DFT results

Q: What does ωB97M-V/C-PCM//B3LYP-D4 give for Si–Si bond cleavage in the silicon cluster model SiH3-SiH3 by HF in water (with 4 extra explicit water molecules and 1 M etchant, via an associative route) (remark: this method missed its lab check; a structure keeps a stray imaginary mode)?
A: The Gibbs free energy of activation ΔG‡ at 25 °C for the greatest climb from the reactants or any previously reached minimum is 106.7 kJ mol⁻¹ and the log10 of the reaction rate per bond in 1/s from the Eyring equation at 25 °C with 1 M etchant is -5.9.

Task: estimate the HSE06 on r2SCAN geometries result for an O atom (bonded to 2 Ga and 1 Zn; 3.96 Å from the defect) at interstitial H (charge -1; as a hydroxyl; nearest metals Ga at 2.4 Å, Ga at 2.5 Å, Zn at 2.8 Å, Ga at 2.8 Å and Zn at 3.3 Å) in amorphous gallium-zinc oxide (1:2 Ga:Zn) (remark: such values missed their lab check; a learned potential made the glass; it may ionize in a larger cell; metals trap two of the electrons, and in HSE06 such forms are almost never as stable as charge +1; includes a lasting rearrangement of the glass).
Answer: ¹⁷O quadrupolar coupling constant C_Q 5.43 MHz

Task: estimate the HSE06-D3(BJ) on r2SCAN+rVV10 geometries result for a bilayer of H-WSeTe (Se-W-Te from the bottom) in AbA AbA stacking (stacking listed bottom to top, anions in uppercase) (remark: not checked against measurements).
Answer: dipole potential step (upper vacuum relative to lower vacuum) 1464.8 mV

Task: estimate the HSE06 hybrid DFT result for interstitial O near the Al2O3/Ge(001) interface (0.5 Å into the Ge from interface 2, the lower (001) face of Ge against Al2O3, bonded to 3 Ge at charge 0, bonded to 1 Al + 2 Ge at charge -2) (remark: one site in one model; includes a wider rearrangement of the stack; the defect moves or rebonds away from this site; not converged with the cell's size; its depth differs with its charge; this method missed its lab check).
Answer: spacing of the (q/q−1) and (q+1/q) charge transition levels, U_eff = ε(q/q−1) − ε(q+1/q), at q = -1 -0.04 eV

Task: estimate the HSE06 (partly with r2SCAN force constants) + T-matrix and Boltzmann transport result for P at the O position in m-hafnium(IV) oxide (mean over crystal directions, 1×10²⁰ cm⁻³ defects of net charge +1, phosphorus displaced on relaxation to a quasi-interstitial position by the empty threefold oxygen site, scattering by free electrons and holes omitted) (remark: the same calculation in r2SCAN missed its lab check on dopants that give free carriers; the host's anharmonic force constants fit less well than usual).
Answer: lattice thermal conductivity κ_L at 300 K in the mass-only approximation for defect scattering 12.9 W m⁻¹ K⁻¹

Task: estimate the DFT (PBEsol) result for the P21/c monoclinic phase of Hf0.5Zr0.5O2 with Ga dopants at 12.5% of cation sites and charge-neutralizing O vacancies at 3.12% of sites (polar-phase (001) in-plane lattice, ε_∥ = -2%, this phase in its lowest-energy epitaxial orientation, single quasirandom Hf14Zr14Ga4O62 supercell) (remark: not checked against measurements).
Answer: energy difference from the polar Pca2_1 film, E − E_film(Pca2_1) -49.0 meV per formula unit

Task: estimate the DFT (PBEsol) result for Zr on In's site in wurtzite InN (space group P63mc) (charge +1) (remark: the host's gap nearly or wholly closes in this functional).
Answer: on-site force constant of Zr along the softest direction 21.1 eV/Å², Zr self-force constant in the principal direction of intermediate stiffness 23.1 eV/Å² and Zr self-force constant along the stiffest principal axis 23.1 eV/Å²

Q: What does r2SCAN on HSE06 geometries give for a defect pair of N at the O position and a Cu interstitial in sapphire (aluminum(III) oxide) (charge +2, spin 1, about C1 symmetry, nucleus: Cu with 5 O at 1.93 to 2.01 Å, 1 N at 1.94 Å and 2 Al at 2.26 to 2.28 Å, part of the defect and with the most spin) (remark: not checked against measurements)?
A: The ⁶³Cu NQCC (eQV_zz/h) is 49.2 MHz.